Formula & Symmetry & Functional & ΔH$_{f}$ [eV atom⁻¹] & expt. \\
\hline
Sr$_{2}$MgWN$_{4}$ & No. 82 & DFT-r2SCAN & -1.07 & - \\
Mg$_{6}$SbPN$_{2}$ & No. 123 & DFT-HSE06 & -0.73 & - \\
Sr3SnTe4 & I4/mmm & DFT-r2SCAN & -1.57 & - \\
TeSe$_{2}$ & No. 5 & optB86b-vdW & -0.02 & - \\
LiScSe$_{2}$ & No. 164 & DFT-r2SCAN & -1.75 & - \\
Ba2NHI2 & P21/c & r²SCAN+rVV10 & -1.50 & - \\
cubic sodium selenoantimonate & - & DFT-r2SCAN & -0.88 & - \\
sodium antimony disulfide & No. 7 & DFT-HSE06 & -0.72 & - \\
ScTiMoN & No. 160 & DFT-r2SCAN & -0.87 & - \\
Ga(NH2)F2 & C2/m & r²SCAN+rVV10 & -1.58 & - \\
wurtzite-stannite copper zinc germanium sulfide & No. 31 & r²SCAN+rVV10 & -0.56 & - \\
SmTl & Pm-3m & DFT-r2SCAN & -0.50 & - \\
RbGeIBr$_{2}$ & No. 38 & r²SCAN+rVV10 & -1.06 & - \\
Li$_{2}$BeO$_{2}$ & No. 60 & DFT-r2SCAN & -2.36 & - \\
CuPt$_2$B & R3m & DFT-r2SCAN & -0.14 & - \\
Ca$_{2}$MgTl & No. 225 & DFT-r2SCAN & -0.33 & - \\
Rb$_{2}$CaNiH$_{6}$ & No. 225 & DFT-r2SCAN & -0.25 & - \\
Sc$_{2}$HfSe$_{4}$ & No. 139 & DFT-PBEsol & -1.54 & - \\
cadmium tetraiodomercurate & No. 50 & vdW-DF-cx & -0.38 & - \\
BaPdBi$_{3}$ & No. 107 & DFT-r2SCAN & -0.52 & - \\
LiSn & I4/mmm & DFT-r2SCAN & -0.30 & LiSn (ζ): formation enthalpy = -70.2 kJ/mol \\
Ca2Mn4As3P & P4mm & r²SCAN+rVV10 & -0.85 & - \\
Re$_{2}$AlSi & No. 99 & DFT-r2SCAN & -0.28 & - \\
LiNiF$_{3}$ & No. 44 & r²SCAN+U & -2.62 & - \\